crystal; space group; system; functional; remark; energy of formation [eV]
Al₅Sc₂Zr; I4/mmm; neutral zirconium vacancy, supercell size: 32 atoms, reference: pure elements; r2SCAN; -; 3.04
MoSi₆Zr₂; C222; neutral silicon vacancy (next to 3 Mo, 5 Si and 2 Zr), supercell size: 36 atoms, reference: pure elements; LDA; doubtful: it includes the strain energy of another functional's geometry; 2.69
PdZrWSe6; -; neutral W-on-Se antisite (site 3 of 6) in a sheet, 27-atom cell, from the pure elements; PET-OMAD-S (machine-learned potential); -; 3.28
MnV₃; Pm-3n; neutral manganese vacancy, V-rich limit, 32-atom supercell; PBEsol; -; 2.73
BiInMg₁₄; P4/mmm; neutral magnesium vacancy (site 1 of 5), supercell size: 32 atoms, reference: pure elements; LDA; doubtful: it includes the strain energy of another functional's geometry; 0.75
Al₆CuNi₃Ru₂; P4mm; neutral copper-on-ruthenium antisite (site 2 of 2), supercell size: 48 atoms, reference: pure elements; PET-OMat-S (machine-learned potential); -; 0.38
La₂Pt₃Zn₂; P2₁/m; neutral lanthanum vacancy (12-fold site), supercell size: 28 atoms, reference: pure elements; r2SCAN; doubtful: it includes the strain energy of another functional's geometry; 3.12
HKO; P2₁/c; neutral copper in an interstitial position, supercell size: 24 atoms, reference: pure elements; r2SCAN; -; 3.72
ordered In₀.₅Ga₀.₅P₀.₅Sb₀.₅; I2₁2₁2₁; neutral indium-on-phosphorus antisite, supercell size: 32 atoms, reference: pure elements; PBEsol; -; 1.76
ordered PbS₀.₇₅Se₀.₂₅; Fmm2; neutral sulfur-on-lead antisite (next to 5 S and 1 Se), supercell size: 32 atoms, reference: pure elements; r2SCAN; -; 3.19
Cu₂HfSSe₂; P-1; neutral selenium vacancy (4-fold site), supercell size: 24 atoms, reference: pure elements; AM05; doubtful: it includes the strain energy of another functional's geometry; 3.23
InMgRh₂; P4/mmm; neutral magnesium vacancy, supercell size: 32 atoms, reference: pure elements; LDA+SOC; doubtful: it includes the strain energy of another functional's geometry; 3.92